Simulation summary

Compound  Symmetry  Theory  Result
KNa2CuF6  P21/c  r²SCAN  hole mass (along b) 5.6 m_e; hole mass (along a) 7.5 m_e; hole mass (normal to the ab plane) 36 m_e
Mg1 Pd2 V1  P4/mmm  r²SCAN  absorption of a small sphere in water (400 to 700 nm) 17 μm²/μm³; absorption of a small sphere in water (700 to 1350 nm) 3.5 μm²/μm³
As2 In1 Pd7  I4/mmm  r²SCAN  mean Bader charge (Pd) -0.16 e; mean Bader charge (In) 0.84 e; mean Bader charge (As) 0.14 e
F6 Fe1 Sn2  P21/c  r2SCAN+U shifted to the HSE06 gap  onset of direct absorption at 1 per μm 5.12 eV; calculated onset above band gap 1.60 eV; onset of direct absorption at 10 per μm 5.34 eV; direct absorption at 589 nm 0.00 per μm; efficiency of an ideal solar cell 0.5 μm thick by direct absorption 0.1 %
CsMnBi  P4/nmm  r2SCAN+rVV10  nearest neighbours (Mn–Bi) 2.89 Å; nearest neighbours (Cs–Bi) 3.79 Å
CH7ClCuN2O6  Pnma  r2SCAN+rVV10  gap slope with pressure -28.5 meV/GPa; calculated gap slope with log volume 0.62 eV; calculated least direct gap slope with log volume 0.20 eV; log moment slope with log volume 0.07; hydrostatic bulk modulus 21.6 GPa
FePd  Pmma  r²SCAN  interband ε2 (0.5 eV) 32; interband ε2 (0.75 eV) 28; interband ε2 (1 eV) 23; interband ε2 (1.25 eV) 21; interband ε2 (1.5 eV) 19; interband ε2 (2 eV) 22
Cl6 K3 V1  P21/c  r2SCAN+U+rVV10  electrons per atom (filled shells, K 3p) 6.0; band centre from the valence band top (filled shells, K 3p) -12.04 eV; electrons per atom (filled shells, V 3d) 3.3; band centre from the valence band top (filled shells, V 3d) -1.80 eV; electrons per atom (filled shells, Cl 3p) 5.6; band centre from the valence band top (filled shells, Cl 3p) -2.07 eV
Mg5 Pb1 Pd1  P4/mmm  r²SCAN  formation energy -0.31 eV per atom
ZnSb2F8  C2/m  r2SCAN+rVV10  electron mass within layers 0.91 m_e; electron density of states mass 2.2 m_e; effective density of conduction states at 300 K 8.3e+19 per cm³; distance to the next conduction band 0.96 eV; hole mass 2.0 m_e; hole mass within layers 1.5 m_e
ottemannite tin sesquisulfide  Pnma  r2SCAN+rVV10  electrons per atom (filled shells, Sn 5s) 1.5; band centre from the valence band top (filled shells, Sn 5s) -6.54 eV; electrons per atom (filled shells, Sn 5p) 1.8; electrons per atom (filled shells, S 3p) 4.6; band centre from the valence band top (filled shells, S 3p) -3.01 eV
Ag3 F8 Zn1  Cm  r²SCAN  electrons per atom (filled shells, Ag 4d) 9.3; band centre from the valence band top (filled shells, Ag 4d) -2.50 eV; electrons per atom (filled shells, Zn 3d) 9.9; band centre from the valence band top (filled shells, Zn 3d) -4.10 eV; electrons per atom (filled shells, F 2p) 5.7; band centre from the valence band top (filled shells, F 2p) -3.42 eV
Cr1 K1 Na1 O4  P3m1  r2SCAN + spin-orbit coupling  valence spin splitting 0.00 meV; conduction spin splitting 1 meV
Ba1 Pt1 Sn2  Cmcm  r²SCAN  mean Bader charge (Ba) 1.25 e; mean Bader charge (Pt) -1.37 e; mean Bader charge (Sn) 0.06 e
MgTiNi2  P4/mmm  r²SCAN  permittivity at 633 nm (ε1) 4.8; permittivity at 633 nm (ε2) 13
ScRhIn2  I4/mmm  r²SCAN  interband ε2 (0.5 eV) 88; interband ε2 (0.75 eV) 60; interband ε2 (1 eV) 35; interband ε2 (1.25 eV) 35; interband ε2 (1.5 eV) 34; interband ε2 (2 eV) 25